Calculations on Sb_Si at the Σ3 (112)[1-10] STGB in fluorite-structured CoSi2 (Si-site substitution, d = 3.2 Å from the GB plane, GB area per solute 1.04 nm²) with r²SCAN (remark: not checked against measurements) yield a segregation energy from a substitutional site in bulk CoSi2 (negative if bound) of -0.11 eV.